{"compound": "Ir2SbAsSe2", "space_group": "P21, monoclinic", "method": "DFT-r2SCAN", "hole eff. mass (directional harmonic avg.) [m0]": 0.434, "Γ-point frequency of the computational cell's topmost phonon branch [cm⁻¹]": 260.8, "energy of mixing ΔE_mix (reference states: IrSbSe and IrAsSe, both in space group P213) [meV per atom]": 30.36}
{"compound": "Ca2SnS3", "space_group": "P-3m1, trigonal", "method": "DFT-PBEsol", "low-frequency dielectric constant": 26.5}
{"compound": "LaCuNiP2", "space_group": "I-4m2", "method": "DFT-PBEsol", "formation energy [eV per atom]": -0.93}
{"compound": "SiO2", "space_group": "Ima2", "method": "DFT-PBEsol", "lowest Γ-point phonon frequency excluding acoustic modes (imaginary reported as negative) [cm⁻¹]": 74.28}
{"compound": "ScAl5N6", "space_group": "P31m, trigonal", "method": "DFT-PBEsol", "volume per atom [A^3/atom]": 11.0}
{"compound": "Ag2AlBSe4", "space_group": "I-4, tetragonal", "method": "PET-OMAD-S (machine-learned potential)", "elastic constant C44 [GPa]": 14.08, "Poisson's ratio νH in the Hill approximation": 0.386, "aggregate compressional wave velocity VP [km/s]": 4.066, "transverse wave speed cT in a polycrystalline solid [km/s]": 1.754, "θD from the mean sound velocity [K]": 212.8}
{"compound": "In3Al2P3As2", "space_group": "R3m, rhombohedral", "method": "DFT-PBEsol", "remark": "without LO-TO splitting", "maximum zone-center phonon frequency (no LO-TO splitting) [cm⁻¹]": 430}
{"compound": "Cu3Al", "space_group": "P63/mmc, hexagonal", "method": "rSCAN", "remark": "doubtful: it includes the strain energy of another functional's geometry", "structural energy difference relative to the Fm-3m form [meV per atom]": -15.45}
{"compound": "Ga2B2N2SbAs", "space_group": "Cm", "method": "PET-OMat-S (machine-learned potential)", "transverse wave speed cT in a polycrystalline solid [km/s]": 3.596, "θD from the mean sound velocity [K]": 488.3}
{"compound": "Y3ScO", "space_group": "Pm-3m", "method": "BEEF-vdW", "remark": "without LO-TO splitting", "maximum zone-center phonon frequency (no LO-TO splitting) [cm⁻¹]": 302}
{"compound": "CsCdP", "space_group": "P4/nmm, tetragonal", "method": "DFT-PBEsol", "CBM effective mass [m0]": 0.27}
{"compound": "HfNi2Si2", "space_group": "I4/mmm, tetragonal", "method": "PET-OMAD-S (machine-learned potential)", "Hill shear modulus [GPa]": 68.66, "Hill-averaged Young's modulus [GPa]": 182.2, "elastic constant C11 [GPa]": 242.4, "elastic constant C12 [GPa]": 124.9, "elastic constant C13 [GPa]": 148.9, "elastic constant C33 [GPa]": 254.4}
{"compound": "Ta4Mo", "space_group": "R-3m, rhombohedral", "method": "DFT (LDA)", "calculated bandgap energy [eV]": 0.00}
{"compound": "BaSrICl3", "space_group": "R3m, rhombohedral", "method": "optB88-vdW", "volume per atom [A^3/atom]": 35.1}
{"compound": "Tl2PdHgF6", "space_group": "C2/m", "method": "DFT-r2SCAN", "CBM effective mass [m0]": 1.56}
{"compound": "Au4In7Pd", "space_group": "P-43m, cubic", "method": "AM05", "density of states within about 0.4 eV of the Fermi energy [states/eV per atom]": 0.411}
{"compound": "Mg3ZnO4", "space_group": "Cmmm, orthorhombic", "system": "(001) in-plane biaxial strain of +1.2%", "method": "DFT-PBEsol", "calculated bandgap energy [eV]": 3.19}
{"compound": "MoNi3Zn2", "space_group": "P4/mmm, tetragonal", "method": "DFT-HSE06", "elastic constant C33 [GPa]": 229.3, "elastic constant C44 [GPa]": 122.0, "Poisson's ratio νH in the Hill approximation": 0.296, "aggregate compressional wave velocity VP [km/s]": 5.675, "transverse wave speed cT in a polycrystalline solid [km/s]": 3.056, "θD from the mean sound velocity [K]": 442.6}
{"compound": "NiCu4", "space_group": "I4/m, tetragonal", "method": "r2SCAN+rVV10", "formation energy [eV per atom]": 0.02}
{"compound": "HfSi2GeO8", "space_group": "Cmm2, orthorhombic", "method": "PET-OMAD-S (machine-learned potential)", "volume per atom [A^3/atom]": 9.3}
{"compound": "HfTiSe4", "space_group": "Pmn21, orthorhombic", "method": "DFT-HSE06", "remark": "doubtful: it includes the strain energy of another functional's geometry", "formation energy [eV per atom]": -1.19}
{"compound": "TaNbSi3As", "space_group": "Cm, monoclinic", "method": "DFT-HSE06", "volume per atom [A^3/atom]": 16.6}
{"compound": "KP3", "space_group": "I4/mcm, tetragonal", "method": "RPA@r2SCAN", "remark": "doubtful: it includes the strain energy of another functional's geometry", "formation energy [eV per atom]": 0.07}
{"compound": "CsRb2Cl3", "space_group": "P-3m1, trigonal", "method": "DFT-PBEsol", "elastic constant C33 [GPa]": 22.37, "elastic constant C44 [GPa]": 12.29, "Poisson's ratio νH in the Hill approximation": 0.290, "aggregate compressional wave velocity VP [km/s]": 2.926, "transverse wave speed cT in a polycrystalline solid [km/s]": 1.590, "θD from the mean sound velocity [K]": 158.6}
{"compound": "Ti3Cu", "space_group": "Fm-3m, cubic", "method": "HSE12s", "calculated bandgap energy [eV]": 0.00}
{"compound": "TiVCo2Sb2", "space_group": "P-4m2, tetragonal", "method": "MACE-MPA-0 (machine-learned potential)", "Hill shear modulus [GPa]": 70.50, "Hill-averaged Young's modulus [GPa]": 185.2, "elastic constant C11 [GPa]": 257.4, "elastic constant C12 [GPa]": 128.6, "elastic constant C13 [GPa]": 106.1, "elastic constant C33 [GPa]": 290.4}
{"compound": "alarsite (AlAsO4)", "system": "(0001) plane strained biaxially by +1.5%, remaining dimensions unchanged", "method": "optB86b-vdW", "calculated Eg^dir [eV]": 4.345}
{"compound": "MgZn4STe4", "space_group": "I-4", "method": "DFT-PBEsol", "remark": "without LO-TO splitting", "maximum zone-center phonon frequency (no LO-TO splitting) [cm⁻¹]": 284}
{"compound": "AgLiCu2Br4", "space_group": "I222, orthorhombic", "system": "in the unit cell of KLiCu2Br4", "method": "MS2", "calculated Eg^dir [eV]": 1.427}
{"compound": "La2PtAg", "space_group": "P4/mmm, tetragonal", "method": "DFT-PBEsol", "density of states within about 0.2 eV of the Fermi energy [states/eV per atom]": 0.985, "avg. Fermi velocity vF [10⁵ m/s]": 4.196, "Hill shear modulus [GPa]": 12.53, "Hill-averaged Young's modulus [GPa]": 35.56, "elastic constant C11 [GPa]": 89.83, "elastic constant C12 [GPa]": 68.60}
{"compound": "Ta3Cr", "space_group": "P4/mmm, tetragonal", "method": "HISS", "volume per atom [A^3/atom]": 16.5}
{"compound": "CsLi2SeCl", "space_group": "I4mm, tetragonal", "method": "DFT-PBEsol", "volume per atom [A^3/atom]": 24.8}